DFT results

one Au atom on free-standing monolayer 1H-WSe2 with a vacancy of one W and all its six Se neighbours | HSE06+rVV10 on r2SCAN+rVV10 geometries (remark: the same calculation in r2SCAN+rVV10 missed its lab check; the empty opening is metastable) | E_b at the lowest-energy site, relative to the free atom (positive = bound): 5.24 eV | most favorable site energy, adatom on the perfect sheet as reference: -4.44 eV